Calculated properties

We ran r²SCAN on BaCuSF (space group #129) and found that its mean Bader charge (Ba) is 1.57 e, its mean Bader charge (Cu) is 0.44 e, its mean Bader charge (S) is -1.16 e and its mean Bader charge (F) is -0.85 e. We ran r²SCAN on ScPd2Zn10 (space group Fmmm) and found that its quadrupole coupling size (Pd) is 105 MHz and its highest NQR line (Pd) is 29.3 MHz. We ran r²SCAN on Ni6Ge2P (space group #189) and found that its bulk modulus is 195 GPa. We ran r2SCAN+rVV10 on ScSnTe3 (space group P21/m) and found that its reflectance (450 nm) is 44 %, its reflectance (550 nm) is 44 %, its reflectance (633 nm) is 38 % and its reflectance (650 nm) is 38 %. When TaSiP (space group #129) is calculated with r²SCAN (remark: metallic, and in good metals electrons carry most of the heat), the electronic thermal conductivity by Wiedemann Franz at 300 K is 17 W/(m K), the bulk over shear modulus is 1.58, the longitudinal sound speed is 6.23 km/s, the transverse sound speed is 3.65 km/s, the mean sound speed is 4.05 km/s, the Debye temperature is 488 K and the minimum lattice thermal conductivity is 1.2 W/(m K). We ran r2SCAN+rVV10 on C10H17NO6 (space group P21) and found that its distance to the next valence band is 0.00 eV. We ran r2SCAN+U on Cr(PO4)F (space group #15) and found that its mean Bader basin volume (Cr) is 6.7 Å³, its mean Bader basin volume (P) is 2.7 Å³, its mean Bader basin volume (O) is 14.9 Å³ and its mean Bader basin volume (F) is 12.5 Å³. We ran r²SCAN on CaYPt2 (space group #31) and found that its nearest neighbours (Pt–Pt) is 2.81 Å, its nearest neighbours (Y–Pt) is 2.89 Å and its nearest neighbours (Ca–Pt) is 3.00 Å. We ran r²SCAN on Ag8Zn4Ga (space group C2/m) and found that its states at the Fermi level is 0.26 per eV per atom. When Al2AmSi2O8 (space group #165) is calculated with r²SCAN, the electron mass (in the ab plane) is 0.44 m_e and the electron mass (along c) is 0.48 m_e. When Si64F (space group #215) is calculated with r²SCAN, the electrons per atom (filled shells, Si 3p) is 2.8, the band centre from the Fermi level (filled shells, Si 3p) is -3.37 eV, the electrons per atom (filled shells, F 2p) is 5.6 and the band centre from the Fermi level (filled shells, F 2p) is -4.61 eV. When Zn3OF4 (space group #9) is calculated with r²SCAN, the formation energy is -2.26 eV per atom.